[PBEsol] ScAuAg [I4mm], (110) surface, 12.4 Å film: surface energy per unit area = 1.3 J/m^2